Task: estimate the DFT-LDA result for the (0001) surface of alpha-Ga₂O₃ in R3̄c, rhombohedral (slab thickness = 11.2 Å) (remark: doubtful: it includes the strain energy of another functional's geometry).
Answer: E_surf 1.27 J/m²

Q: What does MACE-MPA-0 (machine-learned potential) give for the (110) surface of NbC in F-43m (10.2 Å film)?
A: The E_surf is 1.78 J/m².
As measured, NbC (Fm-3m) has a mean surface energy of 2.35 J/m².